Simulation summary

Compound & System & Method & Remark & Shortest bond length F-Mo (to the surface) [Å] & Longest bond length F-Mo (to the surface) [Å] & Height above the adsorbate-free surface's top heavy atom [Å] \\
\hline
clean Mo(110) & F atom (bonded to 3 Mo of the surface; one of 2 alike) of reacted hexafluorobutadiene (split into C4F4 (on Mo) and 2 × F (on Mo)), surface coverage 0.89 nm⁻² & r2SCAN+rVV10 & other products may be lower & 2.12 & 2.28 & 1.5 \\